First-principles data

## MnFeGa2 (P4/mmm, tetragonal)
r²SCAN results
volume: 13.4 Å³ per atom

## GaSi3C3N (C2221)
r²SCAN results
net magnetic moment: 0.00 μB per atom